We ran HSE06 hybrid DFT on C_i near the interface of nitrided SiO2 with polar-face 4H-SiC (2.2 Å into the amorphous SiO2 from interface 2, the C face, (000-1), of 4H-SiC against nitrided SiO2, bonded to 1 O + 1 Si at charge +2, bonded to 1 O + 2 Si at charge -2) (remark: one site in one model; one charge is only metastable; includes a wider rearrangement of the stack; its rebonding leaves an atom further out short of a bond; the defect moves or rebonds away from this site; not converged with the cell's size; this method missed its lab check) and found that its ε(0/-2) − E_VBM, a-SiO2 is 5.55 eV, its Ec − E(0/-2), amorphous SiO2 is 1.92 eV, its thermodynamic charge-state transition energy (-1/-2) measured from the valence band top of 4H-SiC is 3.17 eV, its EC − ε(-1/-2) of 4H-SiC is -0.04 eV, its ε(-1/-2) − E_VBM, a-SiO2 is 5.46 eV and its Ec − E(-1/-2), amorphous SiO2 is 2.01 eV.

When interstitial O near the interface of orthorhombic HfO2(100) on amorphous SiO2 (0.1 Å into the orthorhombic HfO2 from interface 1, bonded to 1 Hf + 1 O at charge +1, bonded to 1 Hf + 1 Si at charge -2) is calculated with HSE06 hybrid DFT (remark: one site in one model; a metastable level; this method missed its lab check), the ε(-1/-2) − E_VBM, a-SiO2 is 2.09 eV and the Ec − E(-1/-2), amorphous SiO2 is 5.38 eV.

We ran HSE06 hybrid DFT on N-on-O substitutional defect near the amorphous SiO2/amorphous InGaZnO4 heterointerface (layer: amorphous SiO2, distance from interface 1: 1.3 Å, bonded atoms: 2 Si + 1 Zn) (remark: one site in one model; this method missed its lab check) and found that its ε(0/-1) − E_VBM, a-SiO2 is 2.38 eV and its Ec − E(0/-1), amorphous SiO2 is 5.09 eV.

When a germanium vacancy close to the Ge(001)/SiO2 interface (depth 7.7 Å in Ge (interface 1), site coordinated by 4 Ge) is calculated with HSE06 hybrid DFT (remark: one site in one model; one charge is only metastable; not converged with the cell's size; this method missed its lab check), the ε(0/-1) − E_VBM, a-SiO2 is 3.37 eV, the Ec − E(0/-1), amorphous SiO2 is 4.10 eV, the -3/-4 CTL with respect to the VBM of Ge is 0.95 eV, the separation of the Ge conduction-band bottom from the -3/-4 charge-state transition level, E_CBM − ε is -0.28 eV, the ε(-3/-4) − E_VBM, a-SiO2 is 4.35 eV and the Ec − E(-3/-4), amorphous SiO2 is 3.12 eV.

When an O vacancy near the interface of amorphous La2O3 on amorphous SiO2 (2.4 Å into the amorphous La2O3 from interface 1, at a site bonded to 3 La) is calculated with HSE06 hybrid DFT (remark: one site in one model; the glass itself may hold the carrier; this method missed its lab check), the ε(0/-1) − E_VBM, a-SiO2 is 6.42 eV and the Ec − E(0/-1), amorphous SiO2 is 1.06 eV.

When V_Mo near the a-SiO2/1L-MoS2 interface (interface 1, 3.1 Å into the single-layer MoS2, bonded to 6 S) is calculated with HSE06+D3(BJ) (remark: one site in one model; includes a wider rearrangement of the stack; the carrier is trapped on other atoms nearby; a broken-symmetry spin state; this method missed its lab check), the ε(-1/-2) − E_VBM, a-SiO2 is 4.02 eV and the Ec − E(-1/-2), amorphous SiO2 is 3.45 eV.